First-principles data

DFT-r2SCAN run on Cu3OF5 (P-1, no. 2) finished: minimum Cu–O interatomic distance = 1.85 angstrom, minimum Cu–F interatomic distance = 1.91 angstrom
DFT-r2SCAN run on Hf3Ru3GeAs2 (P-62m) finished: minimum Ru–Ge interatomic distance = 2.52 angstrom, minimum Ru–As interatomic distance = 2.53 angstrom, minimum Hf–As interatomic distance = 2.76 angstrom
DFT-r2SCAN run on Ti5NiSb3 (P63/mcm, no. 193) finished: minimum Ti–Ni interatomic distance = 2.51 angstrom, first-neighbor distance r(Ti–Ti) = 2.71 angstrom, minimum Ti–Sb interatomic distance = 2.78 angstrom
DFT-r2SCAN run on Co4Ga3Ge (P4/mmm, no. 123) finished: minimum Co–Ge interatomic distance = 2.46 angstrom, minimum Co–Ga interatomic distance = 2.47 angstrom
DFT-r2SCAN run on MgZr4Cu (P4/mmm, no. 123) finished: minimum Zr–Cu interatomic distance = 2.84 angstrom, first-neighbor distance r(Zr–Zr) = 3.14 angstrom, first-neighbor distance r(Mg–Mg) = 3.17 angstrom
r2SCAN+U+rVV10 run on lepidocrocite (iron(III) oxyhydroxide) (Cmc21, no. 36) finished: minimum O–H interatomic distance = 1.00 angstrom, minimum Fe–O interatomic distance = 1.98 angstrom
DFT-r2SCAN run on Ba2GaSi3 (Fmmm, no. 69) finished: first-neighbor distance r(Si–Si) = 2.37 angstrom, minimum Ga–Si interatomic distance = 2.43 angstrom, minimum Ba–Si interatomic distance = 3.48 angstrom, minimum Ba–Ga interatomic distance = 3.52 angstrom
DFT-r2SCAN run on SrPt(PO4)2 (C2/m, no. 12) finished: minimum P–O interatomic distance = 1.51 angstrom, minimum Pt–O interatomic distance = 1.97 angstrom, minimum Sr–O interatomic distance = 2.58 angstrom
DFT-r2SCAN run on CaPt2B2C (I4/mmm, no. 139) finished: minimum B–C interatomic distance = 1.46 angstrom, minimum Pt–B interatomic distance = 2.25 angstrom, minimum Ca–C interatomic distance = 2.70 angstrom
DFT-r2SCAN run on Ba2CmO4 (Pbam, no. 55) finished: minimum Cm–O interatomic distance = 2.10 angstrom, minimum Ba–O interatomic distance = 2.63 angstrom
DFT-r2SCAN run on Cr2Fe21B6 (Fm-3m, no. 225) finished: minimum Fe–B interatomic distance = 2.11 angstrom, first-neighbor distance r(Fe–Fe) = 2.37 angstrom, minimum Cr–Fe interatomic distance = 2.47 angstrom
r2SCAN+U run on Fe4O3F5 (Cm, no. 8) finished: minimum Fe–O interatomic distance = 1.86 angstrom, minimum Fe–F interatomic distance = 1.95 angstrom
DFT-r2SCAN run on Rb (I4/mmm) finished: first-neighbor distance r(Rb–Rb) = 4.97 angstrom
DFT-r2SCAN run on Cu2AuGeSe4 (I-42m) finished: minimum Cu–Se interatomic distance = 2.39 angstrom, minimum Ge–Se interatomic distance = 2.41 angstrom, minimum Au–Se interatomic distance = 2.57 angstrom
r2SCAN+rVV10 run on K6AuCl5 (C2/m, no. 12) finished: minimum K–Cl interatomic distance = 3.06 angstrom, minimum K–Au interatomic distance = 3.23 angstrom
DFT-r2SCAN run on La4RhAl12 (Im-3m) finished: minimum Rh–Al interatomic distance = 2.54 angstrom, first-neighbor distance r(Al–Al) = 2.94 angstrom, minimum La–Al interatomic distance = 3.15 angstrom